formula & space group & case & theory & calculated band gap [eV] \\
\hline
Mg$_{2}$GaPN$_{4}$ & Pmn2$_{1}$ & +1.6% biaxial strain in the (001) plane & HSE & 3.8 \\
aluminum diboride & P6/mmm & +0.5% uniaxial strain along [0001] & HISS & 0.0 \\
LaPbSbO$_{6}$ & P312 & at 5 GPa & GGA-PBEsol & 2.3 \\
Mg$_{2}$ZnP$_{2}$ & P3m1 & on the lattice of Mg2ZnAs2 & HSE & 1.5 \\
CsRb$_{5}$OTe$_{2}$ & Cm & - & HSE & 2.5 \\
Ti$_{3}$V$_{3}$C$_{2}$N$_{4}$ & P3m1 & - & HSE & 0.0 \\
BaCaBi$_{2}$O$_{4}$I$_{2}$ & Amm2 & +1% biaxial strain in the (001) plane & MS-B86bl & 3.1 \\
NaMoTl$_{2}$F$_{6}$ & Fm$\bar{3}$m & +2% biaxial strain in the (111) plane, other dimensions held & DFT-LDA & 0.3 \\